- CdHg2Zn3Se6 (space group Cm, monoclinic): GGA-PBE formation energy -0.49 eV/atom
- Ti4Si2PbGe (space group Pmmm, orthorhombic), superlattice period 2 + 2: DFT-LDA (remark: doubtful: the cells may differ in a second way, such as a distortion that only some of them made, so their differences needn't come from the stated change) formation energy -0.35 eV/atom
- CdAlGaS4 (space group I-4, tetragonal), superlattice period 1 + 1: PBE+D3(BJ) (remark: doubtful: it includes the strain energy of another functional's geometry) formation energy -0.91 eV/atom
- Hg2Zn2TeSSe2 (space group P3m1, trigonal), superlattice period 3 + 3: SevenNet-l3i5 (machine-learned potential) formation energy -0.37 eV/atom
- Mg3Sb2 (space group P-3m1): PET-MAD-S 1.6 (machine-learned potential) formation energy -0.50 eV/atom [expt.: formation enthalpy -300.1 kJ/mol, or -0.6221 eV/atom]
- YScAlInN4 (space group Pm, monoclinic), superlattice period 2 + 2: GGA-PBE formation energy -0.99 eV/atom
- YBiO2Cl2 (space group Pmm2), 3 + 3 superlattice: DFT-LDA formation energy -2.53 eV/atom
- NiRuSi4 (space group P4/nmm), 2 + 2 superlattice: PET-OMat-S (machine-learned potential) formation energy -0.34 eV/atom
- Ti2PdPtGeSi (space group P-4m2), 2 + 2 superlattice: PET-MAD-S 1.6+D3(BJ) (machine-learned potential) formation energy -0.82 eV/atom
- HfZrV2Si2Ge2 (space group Pmm2, orthorhombic), superlattice period 1 + 1: GGA-PBEsol formation energy -0.37 eV/atom
- antifluorite dimagnesium germanide: GGA-PBEsol formation energy -0.28 eV/atom [expt.: formation enthalpy -115 kJ/mol (CaF2 type (C1), 298 K)]
- Mg2AuAgZn2 (space group P-6m2, hexagonal): PW91 (remark: doubtful: it includes the strain energy of another functional's geometry) formation energy -0.29 eV/atom
- TiWAl2Co2 (space group P-4m2, tetragonal), superlattice period 2 + 2: GGA-PBE formation energy -0.24 eV/atom
- SnPbCSi (space group Pm, monoclinic), superlattice period 4 + 4: r²SCAN formation energy 0.85 eV/atom
- Mo2TeSSe2 (space group R3m), 1 + 1 superlattice: DFT-LDA (remark: doubtful: it includes the strain energy of another functional's geometry) formation energy -0.66 eV/atom
- Hf2SnSiO8 (space group I-4m2, tetragonal): MACE-MPA-0 (machine-learned potential) formation energy -2.91 eV/atom
- Pt2Pd3 (space group Immm, orthorhombic): MACE-MPA-0 (machine-learned potential) formation energy -0.03 eV/atom
- AgAuCu2Sn2 (space group I4mm, tetragonal), superlattice period 1 + 1: MACE-MPA-0 (machine-learned potential) formation energy -0.02 eV/atom
- SnPtSe2S2 (space group Cm, monoclinic), superlattice period 1 + 1: r²SCAN (remark: doubtful: it includes the strain energy of another functional's geometry) formation energy -0.46 eV/atom
- HfFeNi (space group Imma, orthorhombic), superlattice period 1 + 1: GGA-PBE formation energy -0.36 eV/atom
- TaVC (space group P3m1, trigonal): GGA-PBE formation energy -0.53 eV/atom
- SnSb2Te4, nanosheet: rev-vdW-DF2 formation energy -0.13 eV/atom
- tetragonal barium dioxide (space group I4/mmm, tetragonal): PBE+D3 formation energy -2.07 eV/atom [expt.: formation enthalpy -634 kJ/mol (298 K)]
- antifluorite dirubidium selenide (space group Fm-3m, cubic): GGA-PBE formation energy -1.07 eV/atom
- InBAl2Sb2AsP (space group Pm, monoclinic), superlattice period 2 + 2: GGA-PBEsol formation energy 0.03 eV/atom
- TiMoC (space group P3m1, trigonal): GGA-PBEsol formation energy -0.51 eV/atom
- Ge2SnSiO8 (space group P1), 2 + 2 superlattice: MS2 (remark: doubtful: it includes the strain energy of another functional's geometry) formation energy -1.98 eV/atom
- MnP-type palladium monogermanide: optB88-vdW formation energy -0.38 eV/atom
- In2AlGaAs2Bi2 (space group Pmm2, orthorhombic), superlattice period 2 + 2: GGA-PBEsol formation energy -0.06 eV/atom
- HfZrCN (space group C2/m, monoclinic), superlattice period 1 + 1: r²SCAN formation energy -1.57 eV/atom
- ZrSnS2SeTe (space group P3m1, trigonal), superlattice period 2 + 2: optB88-vdW (remark: doubtful: it includes the strain energy of another functional's geometry) formation energy -0.86 eV/atom
- ScVGe2 (space group Pmn21, orthorhombic): PET-OMAD-S (machine-learned potential) formation energy -0.52 eV/atom